Task: estimate the r2SCAN result for the (112) facet of tetragonal Ta$_2$AuAl intermetallic [I4/mmm, no. 139] (Ta$_2$AuAl termination above Ta$_2$AuAl).
Answer: surface relaxation Δz of the outer Ta atoms (relative to the slab center, outward positive) -0.06 Å, surface relaxation Δz of the outer Au atoms (relative to the slab center, outward positive) -0.02 Å and surface relaxation Δz of the outer Al atoms (relative to the slab center, outward positive) 0.11 Å

Task: estimate the r2SCAN+rVV10 result for the (010) facet of orthorhombic P [Pmna, no. 53] (P termination above P).
Answer: surface relaxation Δz of the outer P atoms (relative to the slab center, outward positive) 0.01 Å

Q: What does r2SCAN give for the (11$\bar{2}$0) facet of hexagonal Zr$_5$Sn$_3$B (zirconium tin boride) [P6$_3$/mcm, no. 193] (Zr termination above 2 Sn)?
A: The surface relaxation Δz of the outer Zr atoms (relative to the slab center, outward positive) is -0.24 Å.

Task: estimate the r2SCAN result for the (010) surface of Bi3NbO7 [C2221] (ending in O (out of 4 O) over 2 Bi, 3 O (out of 4 O) and 2 O).
Answer: surface relaxation Δz of the outer O atoms (relative to the slab center, outward positive) -0.49 Å

Task: estimate the r2SCAN result for the (110) facet of Heusler AlHfNi$_2$ (AlHfNi2 termination above AlHfNi2).
Answer: surface relaxation Δz of the outer Ni atoms (relative to the slab center, outward positive) -0.14 Å, surface relaxation Δz of the outer Hf atoms (relative to the slab center, outward positive) 0.12 Å and surface relaxation Δz of the outer Al atoms (relative to the slab center, outward positive) -0.03 Å

Q: What does r2SCAN give for the (10$\bar{1}$13) facet of rhombohedral Ba$_4$Sr$_8$Ca intermetallic [R$\bar{3}$m, no. 166] (Ba$_4$Sr$_8$Ca termination above Ba$_4$Sr$_8$Ca)?
A: The surface relaxation Δz of the outer Ca atoms (relative to the slab center, outward positive) is -0.54 Å.

Task: estimate the r2SCAN result for the (100) facet of tetragonal Nb$_4$CrSi$_3$ (niobium chromium silicide) [I4/mcm, no. 140] (Nb termination above Si).
Answer: surface relaxation Δz of the outer Nb atoms (relative to the slab center, outward positive) -0.11 Å

Task: estimate the r2SCAN result for the (10$\bar{1}$) facet of monoclinic Sc$_3$SiSe$_2$ [C2/c, no. 15] (Sc termination above ScSiSe$_2$).
Answer: surface relaxation Δz of the outer Sc atoms (relative to the slab center, outward positive) -0.27 Å